amorphous SiO2 with 4.1 OH per nm², GaCl3 adsorbed on a full inhibitor layer of (dimethylamino)trimethylsilane (bound by SiMe3(NMe2) + H* → SiC3H9* + C2H7N; 2.8 per nm²), less one molecule per cell,, 1.45 nm² cell / optB88-vdW//r2SCAN+rVV10 (remark: not checked against measurements; one patch of a glass that a learned potential made; the slab has a lower form) / molecular ΔE_ads (negative for binding) -1.05 eV